Calculated properties

Task: estimate the MACE-MPA-0 (machine-learned potential) result for orthorhombic HfNbVTiO$_8$ (Pmmm).
Answer: atomic volume 11.7 Å³/atom